Simulation summary

Ir(CH₂CHCH₂) adsorbed on the Ir(100) surface
functional: rev-vdW-DF2
shortest iridium-iridium bond from adsorbate to surface: 2.49 Å
d_min(C–Ir), adsorbate C to surface Ir: 2.14 Å
C–H bond length in the adsorbate: 1.10 Å
d(C–C) in the adsorbate: 1.49 Å
Ir–C bond length in the adsorbate: 2.06 Å